ZrSn2S6 (C2/m), -2.25% biaxial strain in the (001) plane, other dimensions held
functional: GLLB-SC
m_h* (harmonic average over directions): 0.771 m_0